{"formula": "Pb3HfZrTiO9", "sg": "P3m1", "xc": "SevenNet-0 (machine-learned potential)", "energy relative to the composition-weighted average of Pb3Zr2TiO9 and Pb3Hf2TiO9 in their P3m1 forms [meV per atom]": 1.210}